Within DFT-PBEsol, Ge5SiN8 (space group F-43m) is found to have a lowest zone-center optical phonon frequency (negative if imaginary) of 144.8 cm⁻¹, a mean high-frequency relative permittivity of 6.629, a κl,avg (300 K) of 44.97 W/(m K), an average κL at 300 K (isotopically pure) of 47.51 W/(m K), a directionally averaged long-wavelength refractive index of 2.575 and a ne − no of 0.000.
Within DFT (r2SCAN), Bi12SnO20 (space group I23) (-2.4% uniaxial strain along [111]) is found to have an energy relative to the unstrained structure of 2.106 meV/atom and a uniaxial normal stress (compression negative) of -1.715 GPa.
Rb3Ag3Sb2 (space group R-3m) (on the lattice of Cs3Ag3Sb2) was studied in DFT-PBEsol (remark: without LO-TO splitting), where its highest Γ-point phonon frequency equals 193 cm⁻¹.
Within PET-OMat-S (machine-learned potential), TaNi2Sn (space group Fm-3m) is found to have a G_VRH of 37.66 GPa, a polycrystalline Young's modulus (Hill) of 105.4 GPa, a C11 of 192.6 GPa, a C12 of 166.8 GPa, a C44 of 74.34 GPa and a Poisson's ratio (Hill) of 0.400.
Within DFT-PBEsol, CaRu2GeAs (space group I4mm) (-0.5% biaxial strain in the (100) plane) is found to have a lowest zone-center optical phonon frequency (negative if imaginary) of 140.9 cm⁻¹.
Ba2LaFeO6 (space group Fm-3m) was studied in DFT-PBEsol (remark: not the ground state), where its bulk modulus B equals 138 GPa.
Within rVV10, Sn2TaSe4Te2 (space group C2/m) (-0.5% biaxial strain in the (001) plane) is found to have a calculated band gap of 0.0 eV.
BaPdCuGa (space group R3m) (+1.5% biaxial strain in the (0001) plane) was studied in hybrid DFT (HSE06), where its atomic volume equals 24 Å^3/atom.
Ge2S3Te (space group Pmn21) was studied in DFT (LDA) (remark: doubtful: it includes the strain energy of another functional's geometry), where its formation energy per atom equals -0.2 eV/atom.
AuC2N3 (space group Cmcm) was studied in PET-OMAD-S+D3(BJ) (machine-learned potential), where its atomic volume equals 13 Å^3/atom.
LuC3O6H3 (space group R3m) was studied in vdW-DF-cx, where its calculated smallest direct gap equals 3.725 eV.
InAl3O6 (space group R-3) was studied in DFT-PBEsol, where its atomic volume equals 10 Å^3/atom.
Within hybrid DFT (HSE06), ScIr2Al3 (space group P6/mmm) (remark: doubtful: it includes the strain energy of another functional's geometry) is found to have a formation energy per atom of -0.9 eV/atom.
Na2TaBiO6 (space group R3) (at 8 GPa) was studied in hybrid DFT (HSE06), where its calculated smallest direct gap equals 3.563 eV.
SnSi3 (space group P2/m) was studied in DFT (LDA), where its atomic volume equals 23 Å^3/atom.
Hf6C2O (space group P-31m) was studied in DFT (r2SCAN), where its formation energy per atom equals -1.1 eV/atom.
Within DFT-PBEsol, CaMgSe2 (space group P4/mmm) is found to have a formation energy per atom of -1.6 eV/atom.
Within DFT (r2SCAN), BaCuSn (space group P4/nmm) is found to have a formation energy per atom of -0.4 eV/atom.
Within DFT-PBEsol, CdAs2 (space group I4122) (-1.5% uniaxial strain along [110]) is found to have an energy relative to the unstrained structure of 1.077 meV/atom and a uniaxial normal stress (compression negative) of -0.936 GPa.
Zr2CrFe3 (space group R-3m) was studied in PET-OMat-S (machine-learned potential) (remark: not the ground state), where its formation energy per atom equals -0.2 eV/atom.
RaTe2 (space group C2/c) was studied in DFT (r2SCAN), where its atomic volume equals 45 Å^3/atom.
Al2SbAs (space group P4/mmm) (+2.4% uniaxial strain along [110]) was studied in hybrid DFT (HSE06), where its atomic volume equals 21 Å^3/atom.
In3GaSe3S (space group R3m) was studied in B3PW91, where its calculated band gap equals 1.5 eV.
Mg2H2O3 (space group P-3m1) (-2% uniaxial strain along [11-20]) was studied in r2SCAN+D3(BJ)-ATM, where its calculated band gap equals 4.8 eV.